Simulation summary

formula; space group; case; theory; remark; average volume per atom [Å^3/atom]
Hg2Zn5S4Se3; R3m; -; DFT-PBEsol; -; 22.2
Ga2AlAs3; I-4m2; +1% biaxial strain in the (001) plane; DFT-PBEsol; -; 23.0
GaAlB2Sb4; Amm2; -; DFT-r2SCAN; -; 23.4
Mg2Mn5Se2Te5; R3m; -; SevenNet-0 (machine-learned potential); not the ground state; 30.9